First-principles data

triclinic PuSe<sub>2</sub>Cl<sub>4</sub> (space group P-1) by r2SCAN+rVV10 → density of states at the Fermi level with spin-orbit coupling 0.77 per eV per atom